DFT results

According to PBEsol, ZrTeF2 (space group Pmmn) has a formation energy of -2.5 eV per atom.
According to HSE06, Li2CdGeSe3Te (space group Cm) has a calculated lowest direct bandgap of 1.971 eV.
At the evGW@r²SCAN level, Al4Se4TeS (space group Pmm2) (-3% biaxial strain in the (100) plane) shows a calculated lowest direct bandgap of 3.832 eV.
At the TASK level, MgZn3S4 (space group P-43m) shows a CBM effective mass of 0.26 m_e.
According to r2SCAN, Sc3TlO (space group Pm-3m) has a formation energy of -1.6 eV per atom.
At the vdW-DF level, Ni2GeSi (space group P21) (remark: doubtful: it relaxed to a cell whose proportions differ from the given one's by over 8%) shows an electronic DOS in a window of about ±0.2 eV centered on the Fermi energy of 0.433 states/eV per atom.
According to TASK, carbon diselenide (space group P42/mnm) (remark: doubtful) has a reciprocal of the direction-averaged inverse hole effective mass of 1.184 m_e.
At the PBEsol+DMFT level, Sc3VCo4 (space group R-3m) (on the lattice of Sc3VRu4) shows a largest lasting magnetic moment of any d shell in the paramagnetic regime of 0.690 Bohr magnetons, a highest instantaneous on-site magnetic moment of the d electrons of 2.092 Bohr magnetons and a quasi-particle mass in units of the bare band mass of 1.957.
According to r2SCAN, Co4Ga3Ge (space group R-3m) (on the lattice of Co4Ga3Sn) has a transverse acoustic velocity v_T in polycrystalline form of 2.620 km/s and a Θ_D (elastic) of 375.1 K.
At the HISS level, Y6In3O2 (space group I4/mmm) shows an electronic DOS in a window of about ±0.4 eV centered on the Fermi energy of 0.339 states/eV per atom.
According to HSE06, Ni2Se (space group Cmcm) (+2% uniaxial strain along [001]) has an electronic DOS in a window of about ±0.2 eV centered on the Fermi energy of 0.502 states/eV per atom.
At the optB88-vdW level, MgHg4SeTe4 (space group Imm2) shows a formation energy of -0.4 eV per atom.
At the PBEsol level, WCo2Pt (space group I4/mmm) (at 5 GPa) shows a lattice parameter a of 4.230 Å, a c of 5.570 Å, a density of 16.55 g/cc, a mean NN distance of 2.532 Å and a mean distance d_avg of the 14 nearest atoms from the W site of 2.700 Å.
At the HSE06+D3 level, Sc2CI2 (space group P-3m1) (-1% biaxial strain in the (0001) plane) shows a calculated lowest direct bandgap of 1.915 eV, a strain energy of 2.843 meV atom⁻¹ and an average in-plane normal stress (+ tensile, − compressive) of -1.939 GPa.
At the PBEsol level, YSc2Hf3N6 (space group C2/m) shows an average volume per atom of 12 Å3/atom.
At the HSE06 level, IrCu6 (space group C2/m) shows an electronic DOS in a window of about ±0.2 eV centered on the Fermi energy of 0.340 states/eV per atom.